DFT results

Task: estimate the r²SCAN result for the recoil ejection of SiH from the surface of β-Si3N4(0001) slab with 6.0 Si–H groups and 6.0 NH groups per nm² (center-of-mass impulse on SiH along the outward normal, with its Si atom 1.16 Å below the highest atom and 3 Si-N bonds to the substrate, cell area 1.50 nm², T = 0 K).
Answer: mean length of its Si-N bonds to the surface (before the kick) 1.72 Å, Si-H bond length within the group (before the kick) 1.48 Å, total Bader charge of the group (before the kick) 2.30 e, Bader charge of the kicked Si (before the kick) 2.97 e and mean Bader charge of the N bonded to it (before the kick) -2.20 e